Computed values

Task: estimate the r2SCAN result for Ge substituting for C (site 6 of 7) in V2Nb3Ta2C7 (space group R3m) (4.76% Ge).
Answer: unit-cell edge length a 3.144 Å, cell length c 53.24 Å, average of the 6 shortest interatomic distances from the doping site 2.469 Å and atomic volume change ΔΩ/Ω0 2.607 %

Q: What does HSE06 give for a neutral Cd vacancy (site 4 of 5) in Cd5ZnTe6 (space group Pm) (24-atom cell, from the pure elements) (remark: doubtful: it includes the strain energy of another functional's geometry)?
A: The defect formation energy is 3.5 eV.

Task: estimate the PBEsol result for the neutral point defect Mgᵢ in monoclinic magnesium cadmium mercury telluride MgCd₄HgTe₆ (space group Cm) (36-atom cell, from the pure elements).
Answer: defect formation energy -0.2 eV

Task: estimate the N12-SX result for a (001)-oriented orthorhombic C1 K1 N1 surface (space group Pmmn) (21.1 Å film).
Answer: E_vac − E_CBM 1.0 eV

Task: estimate the OFR2 result for orthorhombic As4 Ga5 N1 (space group Imm2).
Answer: electronic density of states near the Fermi level (within about 0.4 eV) 0.029 states/eV per atom

Task: estimate the LDA result for hexagonal Mo1 Se1 Te1 (space group P6₃mc).
Answer: directional harmonic mean hole mass ⟨1/mh*⟩⁻¹ 1.175 mₑ

Task: estimate the PBEsol result for the (010) facet of monoclinic Ca₂Cu₂Sn intermetallic (space group C2/c) (5.6 Å film).
Answer: electronic density of states near the Fermi level (within about 0.4 eV) 0.585 states/eV per atom

Task: estimate the r2SCAN result for Ca2La2Pd2CuAg (space group Cm).
Answer: calculated density 6.085 g/cm^3, mean nearest-neighbor separation 2.908 Å, unit-cell edge length a 8.087 Å, unit-cell parameter b 8.900 Å, cell length c 5.981 Å and cell angle beta (conventional cell) 109.8 deg